## a single Cu adatom at an A step (with a square microfacet), with Bi in every second site of its edge, of Cu(111)
transition-state theory on RPBE with r2SCAN+rVV10's prefactor results
remark: the same calculation in r2SCAN+rVV10 missed its lab check on barriers; the adatom is metastable, as it's lower once it enters or rearranges the surface; the added element's arrangement is assumed; only a scale, as the barrier is under 3 kT
rate constant k(25 °C) per path for terrace hops: 1.3e+11 s⁻¹
rate constant k(100 °C) per path for terrace hops: 2.3e+11 s⁻¹
rate constant k(250 °C) per path for terrace hops: 4.2e+11 s⁻¹
rate constant k(400 °C) per path for terrace hops: 5.9e+11 s⁻¹

## isolated Ag adatom at the B-type step (triangular microfacet) on Co(0001)
transition-state theory on r2SCAN+rVV10 with RPBE's prefactor results
remark: this method missed its lab check on barriers; only a scale, as the barrier is under 3 kT
rate constant k(25 °C) per path for terrace hops: 3.6e+11 s⁻¹
rate constant k(100 °C) per path for terrace hops: 4.3e+11 s⁻¹
rate constant k(250 °C) per path for terrace hops: 5.3e+11 s⁻¹
rate constant k(400 °C) per path for terrace hops: 5.9e+11 s⁻¹

## a single Cu adatom at an A step (with a square microfacet) of Rh(111)
transition-state theory on r2SCAN+rVV10 with PBEsol's prefactor results
remark: this method missed its lab check on barriers; the slab's magnetism may be an artefact
rate constant k(25 °C) per path for terrace hops: 1.9e+10 s⁻¹
rate constant k(100 °C) per path for terrace hops: 4.9e+10 s⁻¹

## single Ir adatom at a B-type step on Ir(111)
transition-state theory on PBEsol with r2SCAN+rVV10's prefactor results
remark: the same calculation in r2SCAN+rVV10 missed its lab check on barriers
rate constant k(25 °C) per path for terrace hops: 330000 s⁻¹
rate constant k(100 °C) per path for terrace hops: 7.9e+06 s⁻¹
rate constant k(250 °C) per path for terrace hops: 2.9e+08 s⁻¹
rate constant k(400 °C) per path for terrace hops: 2.2e+09 s⁻¹

## single Ir adatom at a close-packed step of W(110)
transition-state theory on PBEsol with r2SCAN+rVV10's prefactor results
remark: the same calculation in r2SCAN+rVV10 missed its lab check on barriers
rate constant k(25 °C) per path for terrace hops: 2.1e-05 s⁻¹
rate constant k(100 °C) per path for terrace hops: 0.046 s⁻¹
rate constant k(250 °C) per path for terrace hops: 300 s⁻¹
rate constant k(400 °C) per path for terrace hops: 39000 s⁻¹

## single Ru adatom at an Co-decorated B step of Ru(0001) (triangular microfacet, Co in every third edge site)
transition-state theory on PBEsol results
remark: the same calculation in r2SCAN+rVV10 missed its lab check on barriers; functionals disagree on its spin; the added element's arrangement is assumed
rate constant k(25 °C) per path for terrace hops: 12 s⁻¹
rate constant k(100 °C) per path for terrace hops: 2500 s⁻¹
rate constant k(250 °C) per path for terrace hops: 1e+06 s⁻¹
rate constant k(400 °C) per path for terrace hops: 2.9e+07 s⁻¹

## stepped Mo(110) with a single Mo adatom and a close-packed step having Si at every second edge position
transition-state theory on RPBE with r2SCAN+rVV10's prefactor results
remark: the same calculation in r2SCAN+rVV10 missed its lab check on barriers; the adatom is metastable, as it's lower once it enters or rearranges the surface; the added element's arrangement is assumed
rate constant k(25 °C) per path for terrace hops: 270 s⁻¹
rate constant k(100 °C) per path for terrace hops: 26000 s⁻¹
rate constant k(250 °C) per path for terrace hops: 4.7e+06 s⁻¹
rate constant k(400 °C) per path for terrace hops: 8.3e+07 s⁻¹

## single Ti adatom at a square-microfacet (A-type) step on the Ni(111) surface
transition-state theory on RPBE results
remark: the same calculation in r2SCAN+rVV10 missed its lab check on barriers
rate constant k(25 °C) per path for terrace hops: 4.9e+10 s⁻¹
rate constant k(100 °C) per path for terrace hops: 1.1e+11 s⁻¹